crystal  symmetry  theory  mass per unit volume [g/cm^3]  average nearest-neighbor distance ⟨dNN⟩ [angstrom]  unit-cell parameter a [angstrom]  unit-cell parameter c [angstrom]  average Mg-site bond length (6 nearest neighbors) [angstrom]
Sr4MgS5  I4/mmm  DFT (r2SCAN)  3.426  2.832  4.209  29.27  2.875